Simulation summary

Within PBE, monoclinic Al1 Ga1 In1 P3 in Cm, no. 8 is found to have a cell length a of 13.25 angstrom, a b of 3.990 angstrom, a c-axis lattice parameter of 5.660 angstrom, a density ρ of 3.737 g/cm^3, a mean nearest-neighbor separation of 2.409 angstrom and a β angle of the conventional unit cell of 115.3 deg.